| crystal | space group | theory | average bond length from Pd to its 4 closest atoms [Å] |
|---|---|---|---|
| PdPt3S4 (palladium platinum sulfide) | No. 69 | r²SCAN | 2.333 |